DFT results

## sodium hexafluoroantimonate(V) (space group Ia-3)
r2SCAN meta-GGA results
ρ: 3.95 g/cm³
E<sub>hull</sub> (compound itself excluded from the hull): 18 meV/atom
cohesive energy E<sub>c</sub>: 3.82 eV atom⁻¹